Simulation summary

Formula	Symmetry	System	Functional	Volume per atom [A^3/atom]
NaAgSiF6	#62	-	r2SCAN	13.9
VCoP2	#164	-	r2SCAN	13.0
Pd5As3	#36	-	r2SCAN+rVV10	16.0
Ge3WN6	P-1	no spin	r2SCAN	10.9